Calculated properties

r²SCAN predicts that Al4 Ru5 Zr1 [P4/mmm, No. 123] has a formation energy of -0.7 eV/atom. r²SCAN predicts that Ge1 Ir1 Sn2 Sr1 [I4mm, No. 107] has a position of the reflectivity dip of 500 nm and a R_min at the reflectivity dip of 49 %.